Calculated properties

| formula | symmetry | case | functional | remark | result |
|---|---|---|---|---|---|
| anti-NiAs-type NbN | - | (10-10) surface, d<sub>slab</sub> = 5.2 Å | DFT (LDA) | - | density of states within about 0.2 eV of the Fermi level 0.762 states/eV per atom |
| rutile-type WO<sub>2</sub> | - | (100) surface, d<sub>slab</sub> = 7.5 Å | DFT-r2SCAN | - | density of states within about 0.2 eV of the Fermi level 0.382 states/eV per atom |
| ε-Ti<sub>2</sub>N | - | (100) surface, d<sub>slab</sub> = 5.0 Å | DFT-PBE | - | density of states within about 0.2 eV of the Fermi level 1.523 states/eV per atom |
| alpha-Sr2CrO4 | I4/mmm | - | DFT-r2SCAN | - | density of states within about 0.2 eV of the Fermi level 0.381 states/eV per atom; spin polarisation near the Fermi level 100 %; largest spin moment on one atom 1.663 μB |
| Si<sub>2</sub>CGe | No. 8 | - | DFT (LDA) | - | density of states within about 0.2 eV of the Fermi level 0.125 states/eV per atom |
| FeCo<sub>2</sub> | No. 63 | (001) surface, d<sub>slab</sub> = 6.1 Å | DFT-PBEsol | - | density of states within about 0.2 eV of the Fermi level 1.156 states/eV per atom; spin polarisation near the Fermi level -66.61 %; largest spin moment on one atom 2.666 μB |
| Mg3Cd | - | (111) film, about 13 Å thick | DFT-PBEsol | - | density of states within about 0.2 eV of the Fermi level 0.464 states/eV per atom |
| CsCl-type MgY | - | (110) surface, d<sub>slab</sub> = 10.8 Å | DFT-PBE | - | density of states within about 0.2 eV of the Fermi level 1.344 states/eV per atom |
| TaMnIrAl | No. 216 | (110) surface, d<sub>slab</sub> = 8.5 Å | DFT-PBE | doubtful | density of states within about 0.2 eV of the Fermi level 0.846 states/eV per atom |
| BaPtSi | - | (001) thin film, ≈10-Å-thick layer, indices in the ordered crystal's lattice basis | DFT (LDA) | - | density of states within about 0.2 eV of the Fermi level 0.523 states/eV per atom |
| PdAu | - | (001) thin film, ~12 Å thick ({111} of the parent cubic lattice), outermost Pd replaced by Pt | revPBE | - | density of states within about 0.2 eV of the Fermi level 0.843 states/eV per atom |
| Hf<sub>6</sub>C<sub>5</sub> | No. 12 | (110) surface, d<sub>slab</sub> = 4.7 Å | DFT-PBEsol | - | density of states within about 0.2 eV of the Fermi level 0.703 states/eV per atom |